DFT results

Formula  Symmetry  Theory  Formation energy [eV per atom]
CaSc2Zr10C8O8  R-3m  DFT-r2SCAN  -2.06
GaFe$_{2}$B$_{2}$  Pmmn  DFT-r2SCAN  -0.10